| crystal | space group | functional | result |
|---|---|---|---|
| La7Rh4Pt | Cm, #8 | r2SCAN meta-GGA | mean atoms-in-molecules (AIM) charge on La 1.25 e; mean atoms-in-molecules (AIM) charge on Rh -1.75 e; mean atoms-in-molecules (AIM) charge on Pt -1.76 e |
| Li9Fe3O2F14 | P-1 | r2SCAN+U | mean atoms-in-molecules (AIM) charge on Li 0.91 e; mean atoms-in-molecules (AIM) charge on Fe 2.03 e; mean atoms-in-molecules (AIM) charge on O -1.29 e; mean atoms-in-molecules (AIM) charge on F -0.84 e |
| LaCu3Te3 | R-3, #148 | r2SCAN+rVV10 | mean atoms-in-molecules (AIM) charge on La 1.63 e; mean atoms-in-molecules (AIM) charge on Cu 0.21 e; mean atoms-in-molecules (AIM) charge on Te -0.75 e |
| AcCoH6 | R-3m, #166 | r2SCAN meta-GGA | mean atoms-in-molecules (AIM) charge on Ac 2.15 e; mean atoms-in-molecules (AIM) charge on Co 0.37 e; mean atoms-in-molecules (AIM) charge on H -0.42 e |
| AgMg3Cl8 | C2/m, #12 | r2SCAN+rVV10 | mean atoms-in-molecules (AIM) charge on Ag 0.84 e; mean atoms-in-molecules (AIM) charge on Mg 1.74 e; mean atoms-in-molecules (AIM) charge on Cl -0.76 e |
| Na2ZnHf2Se6 | C2/m, #12 | r2SCAN+rVV10 | mean atoms-in-molecules (AIM) charge on Na 0.86 e; mean atoms-in-molecules (AIM) charge on Zn 0.93 e; mean atoms-in-molecules (AIM) charge on Hf 2.13 e; mean atoms-in-molecules (AIM) charge on Se -1.15 e |
| La2MgPd3Ge4 | P-4m2 | r2SCAN meta-GGA | mean atoms-in-molecules (AIM) charge on La 1.58 e; mean atoms-in-molecules (AIM) charge on Mg 1.55 e; mean atoms-in-molecules (AIM) charge on Pd -0.87 e; mean atoms-in-molecules (AIM) charge on Ge -0.52 e |
| Cs2LaBiS4 | P2/m, #10 | r2SCAN+rVV10 | mean atoms-in-molecules (AIM) charge on Cs 0.79 e; mean atoms-in-molecules (AIM) charge on La 1.92 e; mean atoms-in-molecules (AIM) charge on Bi 1.38 e; mean atoms-in-molecules (AIM) charge on S -1.22 e |
| Ba6BiP2Br3 | C2/m, #12 | r2SCAN+rVV10 | mean atoms-in-molecules (AIM) charge on Ba 1.36 e; mean atoms-in-molecules (AIM) charge on Bi -1.76 e; mean atoms-in-molecules (AIM) charge on P -1.91 e; mean atoms-in-molecules (AIM) charge on Br -0.86 e |
| CrNi7 | P-6m2, #187 | r2SCAN meta-GGA | mean atoms-in-molecules (AIM) charge on Cr 0.80 e; mean atoms-in-molecules (AIM) charge on Ni -0.11 e |
| NbRuGe | Ima2, #46 | r2SCAN meta-GGA | mean atoms-in-molecules (AIM) charge on Nb 1.22 e; mean atoms-in-molecules (AIM) charge on Ru -0.65 e; mean atoms-in-molecules (AIM) charge on Ge -0.57 e |
| TaWSe4 | P-6m2, #187 | r2SCAN+rVV10 | mean atoms-in-molecules (AIM) charge on Ta 1.61 e; mean atoms-in-molecules (AIM) charge on W 1.20 e; mean atoms-in-molecules (AIM) charge on Se -0.70 e |
| La2Pt3AuSi4 | P-4m2, #115 | r2SCAN meta-GGA | mean atoms-in-molecules (AIM) charge on La 1.62 e; mean atoms-in-molecules (AIM) charge on Pt -1.65 e; mean atoms-in-molecules (AIM) charge on Au -0.92 e; mean atoms-in-molecules (AIM) charge on Si 0.66 e |
| Y2Cu7Al3 | P2/m, #10 | r2SCAN meta-GGA | mean atoms-in-molecules (AIM) charge on Y 1.69 e; mean atoms-in-molecules (AIM) charge on Cu -0.91 e; mean atoms-in-molecules (AIM) charge on Al 1.00 e |
| BaSr2In2O6 | I4mm, #107 | r2SCAN meta-GGA | mean atoms-in-molecules (AIM) charge on Ba 1.53 e; mean atoms-in-molecules (AIM) charge on Sr 1.61 e; mean atoms-in-molecules (AIM) charge on In 1.84 e; mean atoms-in-molecules (AIM) charge on O -1.40 e |
| C12H8CdCl2N2 | C2/c, #15 | r2SCAN+rVV10 | mean atoms-in-molecules (AIM) charge on N -1.33 e; mean atoms-in-molecules (AIM) charge on H 0.10 e; mean atoms-in-molecules (AIM) charge on Cd 1.24 e; mean atoms-in-molecules (AIM) charge on C 0.17 e; mean atoms-in-molecules (AIM) charge on Cl -0.69 e |
| Ba4Mg6F19 | I23 | r2SCAN meta-GGA | mean atoms-in-molecules (AIM) charge on Ba 1.68 e; mean atoms-in-molecules (AIM) charge on Mg 1.79 e; mean atoms-in-molecules (AIM) charge on F -0.92 e |
| Hf3Al7 | C2/m, #12 | r2SCAN meta-GGA | mean atoms-in-molecules (AIM) charge on Hf 0.70 e; mean atoms-in-molecules (AIM) charge on Al -0.30 e |
| VCo6Al5 | Cmmm, #65 | r2SCAN meta-GGA | mean atoms-in-molecules (AIM) charge on V 1.05 e; mean atoms-in-molecules (AIM) charge on Co -1.82 e; mean atoms-in-molecules (AIM) charge on Al 1.97 e |
| Ag6NbCl12 | R-3, #148 | r2SCAN+rVV10 | mean atoms-in-molecules (AIM) charge on Ag 0.69 e; mean atoms-in-molecules (AIM) charge on Nb 2.39 e; mean atoms-in-molecules (AIM) charge on Cl -0.54 e |
| MnPd2F8 | C2/c, #15 | r2SCAN+U | mean atoms-in-molecules (AIM) charge on Mn 2.02 e; mean atoms-in-molecules (AIM) charge on Pd 1.41 e; mean atoms-in-molecules (AIM) charge on F -0.61 e |
| Ca3Ni6Sb4As2 | Immm, #71 | r2SCAN meta-GGA | mean atoms-in-molecules (AIM) charge on Ca 1.42 e; mean atoms-in-molecules (AIM) charge on Ni -0.22 e; mean atoms-in-molecules (AIM) charge on Sb -0.45 e; mean atoms-in-molecules (AIM) charge on As -0.59 e |
| Li3Nb4O12 | P1 | r2SCAN meta-GGA | mean atoms-in-molecules (AIM) charge on Li 0.91 e; mean atoms-in-molecules (AIM) charge on Nb 2.88 e; mean atoms-in-molecules (AIM) charge on O -1.19 e |
| Li2CdNiF6 | R3, #146 | r2SCAN+U | mean atoms-in-molecules (AIM) charge on Li 0.92 e; mean atoms-in-molecules (AIM) charge on Cd 1.50 e; mean atoms-in-molecules (AIM) charge on Ni 1.49 e; mean atoms-in-molecules (AIM) charge on F -0.81 e |
| Ti6FeS2 | P-62m, #189 | r2SCAN meta-GGA | mean atoms-in-molecules (AIM) charge on Ti 0.96 e; mean atoms-in-molecules (AIM) charge on Fe -2.22 e; mean atoms-in-molecules (AIM) charge on S -1.76 e |
| Rb3KZn2Sn2 | Pm | r2SCAN meta-GGA | mean atoms-in-molecules (AIM) charge on Rb 0.70 e; mean atoms-in-molecules (AIM) charge on K 0.74 e; mean atoms-in-molecules (AIM) charge on Zn -0.27 e; mean atoms-in-molecules (AIM) charge on Sn -1.15 e |
| C24H22Mn3N28 | C2, #5 | r2SCAN+rVV10 | mean atoms-in-molecules (AIM) charge on Mn 1.53 e; mean atoms-in-molecules (AIM) charge on C 0.33 e; mean atoms-in-molecules (AIM) charge on N -0.58 e; mean atoms-in-molecules (AIM) charge on H 0.17 e |
| TiVMo6 | P4/mmm, #123 | r2SCAN meta-GGA | mean atoms-in-molecules (AIM) charge on Ti 1.17 e; mean atoms-in-molecules (AIM) charge on V 0.73 e; mean atoms-in-molecules (AIM) charge on Mo -0.32 e |
| LaPdAl6 | P4/mmm, #123 | r2SCAN meta-GGA | mean atoms-in-molecules (AIM) charge on La 1.34 e; mean atoms-in-molecules (AIM) charge on Pd -3.48 e |
| LaAuSe | P4/nmm, #129 | r2SCAN+rVV10 | mean atoms-in-molecules (AIM) charge on La 1.78 e; mean atoms-in-molecules (AIM) charge on Au -0.56 e; mean atoms-in-molecules (AIM) charge on Se -1.22 e |
| Ba8Ag2Al | Cm, #8 | r2SCAN meta-GGA | mean atoms-in-molecules (AIM) charge on Ba 0.69 e; mean atoms-in-molecules (AIM) charge on Ag -1.74 e; mean atoms-in-molecules (AIM) charge on Al -2.08 e |
| Sc4CuAu2Zn | R-3m | r2SCAN meta-GGA | mean atoms-in-molecules (AIM) charge on Sc 1.58 e; mean atoms-in-molecules (AIM) charge on Cu -1.18 e; mean atoms-in-molecules (AIM) charge on Au -2.12 e; mean atoms-in-molecules (AIM) charge on Zn -0.91 e |